{"compound": "the reaction Pt(CH3C(O)CHC(CH2)O)(acac)* → Pt(acac)* + CH3C(O)CHC(CH2)O* on Pt(111)", "system": "acac: acetylacetonate", "method": "optB88-vdW//rev-vdW-DF2", "remark": "the same calculation in rev-vdW-DF2 missed its lab check; DFT didn't follow the whole path; the saddle is mainly another motion than the bond's breaking", "activation barrier from the adsorbed reactant [eV]": 1.09}
{"compound": "gallium aluminum phosphide (Ga3AlP4)", "space_group": "P-43m, no. 215", "system": "La substituting for Al (LaAl), chemically ordered alloy, elemental reservoirs (Δμ_i = 0 for all species)", "method": "HSE06", "remark": "a hybrid suits this metal reservoir poorly; not checked against measurements", "formation energy with Fermi level in mid gap [eV]": 1.06, "most stable charge with Fermi level in mid gap [e]": 0.00, "formation energy with Fermi level at valence band top (charge +1) [eV]": 0.97, "formation energy with Fermi level at valence band top (charge 0) [eV]": 1.06}
{"compound": "(110) CuCl", "system": "reaction Cu* + Cl* + H2O(g) → Cu vacancy + Cu(OH)(g) + HCl(g) at a top Cu atom (originally bonded to 3 Cl), simulation cell with a 1.60 nm² cross-section parallel to the surface", "method": "ωB97M-V//r2SCAN+rVV10", "remark": "r2SCAN+rVV10 missed its lab check on which materials etch; the whole slab distorted, so it may not be the real surface", "overall reaction energy per atom removed [eV]": 4.12}
{"compound": "Al(CH3)2* + ZrBr4* → Al(CH3)2Br* + ZrBr3* on the Al-terminated (110) surface of D0₂₃ ZrAl3", "method": "rev-vdW-DF2", "Zr-Br distance in the transition state (breaking bond) [Å]": 3.58, "Al-Br distance in the transition state (forming bond) [Å]": 2.78, "magnitude of the transition state's imaginary frequency (rigid slab) [cm-1]": 47, "net Bader charge on the adsorbate in the transition state [e]": -1.81, "zero-point correction to the forward barrier [eV]": 0.00}
{"compound": "amorphous Ta2O5 surface with an OH density of 4.7 nm⁻²", "system": "reaction O-H* + O-Ti(OiPr)3* → (O)2Ti(OiPr)2* + iPrOH (later ligand exchange; following O-H* + Ti(OiPr)4 → O-Ti(OiPr)3* + iPrOH; the grafted Ti is bonded to two O and one OH of the surface), cell cross-section 1.27 nm² parallel to the surface", "method": "r2SCAN+rVV10", "remark": "one patch of a glass that a learned potential made", "zero-point correction to the activation barrier (from the start of the path) [eV]": -0.10}
{"compound": "amorphous 3:2:1 indium-gallium-zinc oxide", "system": "O atom (bonded to 3 In and 1 Ga; 3.31 Å from the defect) at an O vacancy (charge +2; the missing O was bonded to 1 Ga and 3 Zn; nearest metals Zn at 2.4 Å, Zn at 2.5 Å, Zn at 2.6 Å, Ga at 2.7 Å and In at 3.1 Å)", "method": "r2SCAN", "remark": "such values missed their lab check; a learned potential made the glass", "quadrupole coupling C_Q of ¹⁷O [MHz]": 3.65, "field-gradient asymmetry η": 0.57}
{"compound": "hafnium zirconium oxide (HfZrO4)", "space_group": "Pc, no. 7", "system": "N–N complex (NO–NO), polar orthorhombic phase, Hf and Zr in alternate (001) planes, charge +3, at a 3-fold site of O and a 4-fold site of O, C1 symmetry, local vibrational mode: the only one, mainly a stretch of N-N", "method": "PBEsol at r2SCAN's lattice", "remark": "its lab check passed, but had no case like this", "harmonic wavenumber [cm-1]": 1881}
{"compound": "amorphous gallium zinc oxide with an atomic Ga:Zn ratio of 5:1", "system": "Ga atom (with a share of the trapped electrons; neighbours O at 1.93, 1.95 and 1.97 Å; nearest metal Zn at 2.60 Å; 1.29 Å from the defect) at an O vacancy (charge 0; the missing O was bonded to 2 Ga and 1 Zn; nearest metals Ga at 1.3 Å, Zn at 1.8 Å, Ga at 2.4 Å, Ga at 2.9 Å and Zn at 3.5 Å)", "method": "r2SCAN", "remark": "such values missed their lab check; a learned potential made the glass", "quadrupole coupling C_Q of ⁷¹Ga [MHz]": -29.0, "field-gradient asymmetry η": 0.18}